Within PBEsol, rutile TiO2 with 1 Mg for Ti and 1 O vacancy in 8 formula units (lowest arrangement found, (110) film clamped to the lattice of RuO2, space group P1) (remark: not checked against measurements; for one orientation of the dopants) is found to have an energy of the strained cell relative to the stress-free cell of 56.3 meV per formula unit, an average in-plane stress (tensile positive) of 0.0 GPa, an εin-plane imposed through the basal lattice constant (tensile strain positive) of -3.11 % and an in-plane strain imposed via lattice parameter c (positive = tensile) of 4.05 %.

Within LDA, rutile TiO₂ with 2 Ti replaced by Ga and 1 oxygen vacancy in a supercell of 8 formula units (lowest arrangement found, (110) film at +2% biaxial strain, space group P1) (remark: not checked against measurements; for one orientation of the dopants) is found to have an energy of the strained cell relative to the stress-free cell of 32.8 meV per formula unit and an average in-plane stress (tensile positive) of 7.8 GPa.

Within PBEsol, the RP-type layered perovskite Ca₃Ti₂O₇ ((001) film at -2% biaxial strain, space group Cmc21) (remark: not checked against measurements) is found to have an energy of the strained cell relative to the stress-free cell of 80.2 meV per formula unit and an average in-plane stress (tensile positive) of -4.3 GPa.

Ba-substituted perovskite SrTiO₃ (4 Ba on Sr sites per 8 formula units) (one quasi-random cell, (110) film at +2% biaxial strain, space group Cc) was studied in LDA (remark: not checked against measurements; for one orientation of the dopants), where its energy of the strained cell relative to the stress-free cell equals 44.3 meV per formula unit and its average in-plane stress (tensile positive) equals 5.7 GPa.

anatase TiO2 ((001) film strained 50% of the way to the lattice of SrVO3, space group I41/amd) was studied in LDA (remark: not checked against measurements), where its energy of the strained cell relative to the stress-free cell equals 1.3 meV per formula unit, its average in-plane stress (tensile positive) equals 1.4 GPa and its in-plane biaxial strain (tensile positive) equals 0.45 %.

Within LDA, the perovskite polymorph of LaAlO₃ ((111) film at +2% biaxial strain, space group R-3c) (remark: not checked against measurements) is found to have an energy of the strained cell relative to the stress-free cell of 50.4 meV per formula unit and an average in-plane stress (tensile positive) of 8.0 GPa.

rs-MgO (16-f.u. supercell, 4 Mg replaced with Be) (one quasi-random cell, (001) film at +2% biaxial strain, space group P1) was studied in r²SCAN+rVV10 (remark: not checked against measurements), where its energy of the strained cell relative to the stress-free cell equals 11.4 meV per formula unit and its average in-plane stress (tensile positive) equals 4.9 GPa.

rutile TiO2 ((101) film at -2% biaxial strain, space group P21/c) was studied in r²SCAN+rVV10 (remark: not checked against measurements), where its energy of the strained cell relative to the stress-free cell equals 32.1 meV per formula unit and its average in-plane stress (tensile positive) equals -8.6 GPa.

Ca-substituted perovskite SrTiO₃ (4 Ca on Sr sites per 8 formula units) (one quasi-random cell, (001) film clamped to the lattice of SrRuO3, space group Pm) was studied in PBEsol (remark: not checked against measurements; the perovskite cell's tilts and polarity may come from its cation order; for one orientation of the dopants), where its energy of the strained cell relative to the stress-free cell equals 7.2 meV per formula unit.

Within r²SCAN+rVV10, MgO in the rock-salt structure ((001) film at -2% biaxial strain, space group I4/mmm) (remark: not checked against measurements) is found to have an energy of the strained cell relative to the stress-free cell of 18.3 meV per formula unit and an average in-plane stress (tensile positive) of -8.4 GPa.

Within r²SCAN+rVV10, perovskite BaSnO3 ((111) film at 0% biaxial strain, space group Pm-3m) (remark: not checked against measurements) is found to have an energy of the strained cell relative to the stress-free cell of 0.0 meV per formula unit and an average in-plane stress (tensile positive) of 0.0 GPa.

Ruddlesden-Popper Sr2TiO4 ((001) film at +3% biaxial strain, space group Aea2) was studied in LDA (remark: not checked against measurements; functionals give different space groups), where its energy of the strained cell relative to the stress-free cell equals 134.8 meV per formula unit and its average in-plane stress (tensile positive) equals 6.5 GPa.

Within PBEsol, anatase TiO₂:Al (2 Al replacing Ti, 1 O vacancy, 8-formula-unit cell) (lowest arrangement found, (001) film at +2% biaxial strain, space group P-1) (remark: not checked against measurements) is found to have an energy of the strained cell relative to the stress-free cell of 5.9 meV per formula unit and an average in-plane stress (tensile positive) of 0.8 GPa.

Within LDA, Hf-substituted perovskite SrTiO₃ (1 Hf on Ti sites per 4 formula units) ((001) film at +3% biaxial strain, space group P2) (remark: not checked against measurements; for one orientation of the dopants; its symmetry isn't settled) is found to have an energy of the strained cell relative to the stress-free cell of 94.8 meV per formula unit and an average in-plane stress (tensile positive) of 6.7 GPa.

Within r²SCAN+rVV10, rutile TiO₂ with 2 Ti replaced by Al and 1 oxygen vacancy in a supercell of 16 formula units (lowest arrangement found, (001) film clamped to the lattice of RuO2, space group Fmm2) (remark: not checked against measurements; the rutile cell can't hold a distortion that may lower it) is found to have an energy of the strained cell relative to the stress-free cell of 33.4 meV per formula unit, an average in-plane stress (tensile positive) of -8.1 GPa and an in-plane biaxial strain (tensile positive) of -2.24 %.

the perovskite polymorph of LaLuO₃ ((001) film at -2% biaxial strain, space group P21/m) was studied in LDA (remark: not checked against measurements), where its energy of the strained cell relative to the stress-free cell equals 51.0 meV per formula unit and its average in-plane stress (tensile positive) equals -6.0 GPa.

Within PBEsol, the perovskite polymorph of CaTiO₃ ((001) film at -1% biaxial strain, space group Pm) (remark: not checked against measurements) is found to have an energy of the strained cell relative to the stress-free cell of 10.9 meV per formula unit and an average in-plane stress (tensile positive) of -3.3 GPa.

Within LDA, rutile TiO2 ((001) film clamped to the lattice of WO2, space group I-4) (remark: not checked against measurements) is found to have an energy of the strained cell relative to the stress-free cell of 226.5 meV per formula unit, an average in-plane stress (tensile positive) of 11.6 GPa and an in-plane biaxial strain (tensile positive) of 6.77 %.

the perovskite polymorph of SrZrO₃ ((110) film at +2% biaxial strain, space group Pnma) was studied in r²SCAN+rVV10 (remark: not checked against measurements), where its energy of the strained cell relative to the stress-free cell equals 41.6 meV per formula unit and its average in-plane stress (tensile positive) equals 5.0 GPa.

Within LDA, Ba-substituted perovskite SrTiO₃ (4 Ba on Sr sites per 8 formula units) (one quasi-random cell, (001) film clamped to the lattice of LaNiO3, space group P42mc) (remark: not checked against measurements; functionals give different forms of the perovskite cell; for one orientation of the dopants) is found to have an energy of the strained cell relative to the stress-free cell of 152.7 meV per formula unit, an average in-plane stress (tensile positive) of -10.5 GPa and an in-plane biaxial strain (tensile positive) of -3.65 %.

Within PBEsol, SrTiO₃ (perovskite, 4 f.u. cell, 1 La in place of Sr, 1 Al in place of Ti) (lowest arrangement found, (001) film at +2% biaxial strain, space group P1) (remark: not checked against measurements; for one orientation of the dopants) is found to have an energy of the strained cell relative to the stress-free cell of 50.3 meV per formula unit and an average in-plane stress (tensile positive) of 5.7 GPa.

perovskite SrHfO3 ((001) film at 0% biaxial strain, space group Pnma) was studied in LDA (remark: not checked against measurements), where its energy of the strained cell relative to the stress-free cell equals 0.1 meV per formula unit and its average in-plane stress (tensile positive) equals 0.1 GPa.

perovskite SrTiO3 with 4 Ca for Sr in 8 formula units (one quasi-random cell, (001) film at +1% biaxial strain, space group Pm) was studied in LDA (remark: not checked against measurements; the perovskite cell's tilts and polarity may come from its cation order; for one orientation of the dopants), where its energy of the strained cell relative to the stress-free cell equals 8.1 meV per formula unit.

rutile TiO₂ ((001) film strained 25% of the way to the lattice of IrO2, space group P42/mnm) was studied in PBEsol (remark: not checked against measurements), where its energy of the strained cell relative to the stress-free cell equals 2.9 meV per formula unit, its average in-plane stress (tensile positive) equals -2.4 GPa and its in-plane biaxial strain (tensile positive) equals -0.66 %.